At the r²SCAN+rVV10 level, ZnO(10$\bar{1}$0)-supported Ru_6 (clean surface, wurtzite phase) (lowest-energy structure found, unreacted with the surface) (remark: this method missed its lab check; rests on an intact structure that is metastable against reacting with the surface) shows an E$_{b}$/n relative to isolated adatoms (positive = attractive) of 2.04 eV, a detachment energy of one atom to an isolated adatom of 3.19 eV and a dissociation energy into adsorbed 4-atom and 2-atom clusters of 3.61 eV.
According to r2SCAN, an In atom (bonded to 5 O; to 6 O without the defect; 3.19 Å from the defect) at an O vacancy (charge 0; the missing O was bonded to 3 In and 1 Zn; nearest metals In at 1.2 Å, Zn at 2.1 Å, In at 2.3 Å, In at 3.1 Å and In at 3.2 Å) in a-In-Zn-O (cation ratio In:Zn = 1:2) (remark: not checked against measurements; a learned potential made the glass; the structure isn't a minimum in HSE06; with the core hole its sign may differ) has an initial-state In 1s core-level binding energy shift relative to the In average in the defect-free film of 0.01 eV and an initial-state In 1s core-level shift (CLS) from the same atom's binding energy in the pristine structure of -0.01 eV.